Calculated properties

Calculations on oxygen-site carbon in baddeleyite (zirconia) (charge +1, spin 1/2, on the O site with 3 Zr at a mean 2.09 Å, about C1 symmetry, nucleus: Zr with 7 O at 2.04 to 2.31 Å, 3.22 Å from the atom with the most spin) with DD-PBE0 on HSE06 geometries (remark: this charge is never the stable one) yield a ⁹¹Zr nuclear quadrupole coupling constant (NQCC) of -40.0 MHz and a Voronoi spin population of the atom of 0.011 electrons.

Calculations on oxygen-site nitrogen in HZO (HfZrO₄) (Pc, #7) (polar orthorhombic phase, Hf and Zr in alternate (001) planes, charge +2, spin 1/2, on the O site with 2 Hf and 1 Zr at a mean 2.11 Å, about C1 symmetry, nucleus: Zr with 6 O at 2.05 to 2.23 Å and 1 N at 2.22 Å, 2.22 Å from the atom with the most spin) with HSE06 hybrid DFT yield a ⁹¹Zr nuclear quadrupole coupling constant (NQCC) of 24.9 MHz, an electric field gradient asymmetry parameter of 0.81, a Voronoi spin population of the atom of -0.008 electrons, a local s-channel spin population (PAW-sphere projection) of -0.002 electrons and a d contribution to the site's PAW-sphere spin magnetisation of -0.008 electrons.